Q: What does MS2 give for ZrSSe (P21/m) (remark: doubtful: it includes the strain energy of another functional's geometry)?
A: The structural energy difference relative to the P3m1 form is 1.66 meV/atom.